Simulation summary

Within GGA-PBE, cubic perovskite F3KZn is found to have a D_calc of 3.81 g/cm3, an energy relative to competing phases of -20 meV/atom and a cohesive energy per atom of 3.63 eV/atom. In the lab, it shows a density of 4.02 g/cm³ (perovskite).

Within r2SCAN+rVV10, Cu2O3Sr [I4_1/amd] is found to have a D_calc of 5.31 g/cm3, an energy relative to competing phases of 36 meV/atom and a cohesive energy per atom of 4.68 eV/atom.